DFT results

| compound | system | theory | remark | ⁸⁹Y isotropic hyperfine coupling constant [MHz] | Y-89 axial HFCC b (A∥ = a_iso + 2b) [MHz] |
|---|---|---|---|---|---|
| C-type Y2O3 | pair made of F at the O position and Hf at the Y position (F_O–Hf_Y), charge -1, spin 1/2, on the Y site with 6 O at a mean 2.28 Å, about C1 symmetry, nucleus: Y with 6 O at 2.24 to 2.38 Å, 3.71 Å from the atom with the most spin | DFT-HSE06 | hardly checked against measurements for such a metal; the orbital term is left out, and may be large; the isotropic part lacks core polarization | -21.3 | -2.93 |